BiMnMoTe4 (R3m, No. 160)
functional: r2SCAN+rVV10
cell volume per atom: 29.1 Å³/atom

HfZrIr (Fmmm)
functional: r2SCAN+rVV10
cell volume per atom: 19.9 Å³/atom